First-principles data

When MoTaN₂ (space group #123) (with the lattice vectors of TaNbN₂) is calculated with TPSS, the D(E) averaged from about 0.2 eV below to about 0.2 eV above EF is 0.586 states/eV per atom and the largest local magnetic moment (spin contribution) is 0.000 Bohr magnetons.
When MgGa3 (space group Pm-3m) is calculated with MACE-MPA-0 (machine-learned potential), the mean atomic volume is 19 Å³/atom.
We ran DFT (PBEsol) on Y₂GaBN₄ (space group #156) and found that its effective mass of electrons is 0.16 mₑ.
We ran DFT (r2SCAN) on ordered SrI₀.₂₅Br₁.₇₅ (space group #8) and found that its mean atomic volume is 39 Å³/atom.
We ran DFT (PBEsol) on NbZrN₂ (space group #123) (-4.5% biaxial strain in (001), no Poisson relaxation) and found that its ⟨dNN⟩ is 2.128 Å, its shortest Nb–neighbor distance in the first coordination shell is 2.128 Å and its longest Nb bond length in the first coordination shell is 2.227 Å.
When SnCdSe2 (space group R3m) is calculated with HSE06@PBE, the calculated minimum direct energy gap is 1.743 eV.
When Sn2GeSiO8 (space group Pmmm) (+1% biaxial strain in the (100) plane) is calculated with MACE-MPA-0 (machine-learned potential), the elastic strain energy is 1.968 meV atom⁻¹ and the mean biaxial stress (tension positive) is 2.866 GPa.
We ran DFT (PBEsol) on TlCoMnNb (space group #216) (remark: not the ground state) and found that its density of states at the Fermi level is 1.207 states/eV per atom, its mean carrier speed at the Fermi energy is 1.892 10⁵ m/s, its electron spin polarization in an energy window around EF is -22.80 % and its largest local magnetic moment (spin contribution) is 2.174 Bohr magnetons.